DFT results

YAgSnS3 (P21/m) / r2SCAN / nearest neighbours (Ag–S) 2.51 Å / nearest neighbours (Y–S) 2.66 Å / nearest neighbours (Sn–S) 2.76 Å